Crystal  Space group  Case  observed  Theory  Remark  Result
Lu2AlGaN4  C2/m  -  -  r²SCAN  -  directionally averaged hole effective mass (harmonic mean) 0.474 m_e
HfVGe  #129  -  -  vdW-DF2  -  N(E) within ~0.4 eV of E_F 0.518 states/eV per atom
As2S3  Pmn21  -  As2S3 (phase not stated): smallest direct gap 2.9 eV (single crystal, optical absorption and reflectivity)  MS0  -  calculated minimum direct band gap 2.443 eV
AgSc2BiSe2  #119  -  -  PET-OMat-S (machine-learned potential)  -  average volume per atom 31.2 Å³ per atom
Sc2InN3  #71  -  -  LDA  -  calculated minimum direct band gap 1.575 eV
Bi2Te3-type In2Te3  #166  +2.4% [0001] uniaxial strain, lateral dimensions fixed  unstrained In2Te3 (sphalerite, high-temperature, F-43m): band gap 1.0 eV (298 K, approximate)  r²SCAN+D3(BJ)  -  calculated band gap E_g 0.00 eV
BaSrAlNbO6  F-43m  -  -  r²SCAN  doubtful: the cell and its end members may not have kept one structure  Sr2AlNbO6–Ba2AlNbO6 mixing energy (Fm-3m endmembers as reference) 8.315 meV/atom
ZnGa2SeSTe2  #1  -  -  r²SCAN  -  average volume per atom 26.7 Å³ per atom
Sn5SiP6  #8  -  -  r²SCAN+rVV10  -  N(E) within ~0.4 eV of E_F 0.065 states/eV per atom; SiP–SnP mixing energy (R3m endmembers as reference) 19.25 meV/atom
CuHg2BS4  #82  -  -  GGA-PBEsol  -  bulk modulus B_0 84 GPa
CdHg4Se3Te2  #44  -  -  r²SCAN+rVV10  -  heat of formation -0.27 eV per atom
MnTe2  #164  -  -  r²SCAN+rVV10  -  lowest zone-centre optic mode frequency (negative when imaginary) 81.88 cm^-1
chalcopyrite CuGaTe2  I-42d  +1.5% uniaxial strain along [110]  -  PBEsol+D3(BJ)  -  E_strain 1.304 meV/atom; uniaxial normal stress (compression negative) 1.095 GPa
Ba5TeSe4  #71  -  -  r²SCAN+D3(BJ)  -  calculated band gap E_g 2.19 eV
Rb2TlKH4  Cmmm  on the lattice of CsRb2KH4  -  PET-OMAD-S (machine-learned potential)  -  lowest zone-centre optic mode frequency (negative when imaginary) -178.2 cm^-1
Ag4C2S3O3  Pm  -  -  LDA  doubtful: it includes the strain energy of another functional's geometry  heat of formation -0.40 eV per atom
MoTi3CN  #38  -  -  HSE  -  heat of formation -0.91 eV per atom
Cd5ZnS4Te2  #156  -  -  PET-OMat-S (machine-learned potential)  -  C44 14.72 GPa; Hill-averaged Poisson ratio 0.348; polycrystalline longitudinal elastic wave velocity v_l 3.661 km s⁻¹; polycrystalline transverse sound velocity 1.765 km s⁻¹; θ_D^el 193.9 K
PdZn5  #189  -  -  HSE  without LO-TO splitting  highest-frequency Γ mode without LO–TO splitting 211 cm^-1
Ba2CN2Cl2  #12  -  -  LDA  -  frequency of the highest optical mode at Γ in the computed cell 2053 cm^-1
Ti2CuAl3  #166  biaxially strained by +2.25% in the (11-20) plane, cell otherwise fixed  -  GGA-PBEsol  -  N(E) within ~0.2 eV of E_F 0.948 states/eV per atom; spin polarization ratio near the Fermi energy -8.02 %; largest local magnetic moment (spin contribution) 0.222 μ_B; E_strain 14.46 meV/atom; mean in-plane stress (negative in compression) 6.584 GPa
MgCuAl  #74  -  -  HISS  -  N(E) within ~0.4 eV of E_F 0.202 states/eV per atom
Nb2Au3  #69  -  -  LDA (VWN)  -  N(E) within ~0.4 eV of E_F 0.745 states/eV per atom
Ca2Cu2PAs  #187  +1.6% [1-100] uniaxial strain, lateral dimensions fixed  -  r²SCAN  without LO-TO splitting  highest-frequency Γ mode without LO–TO splitting 262 cm^-1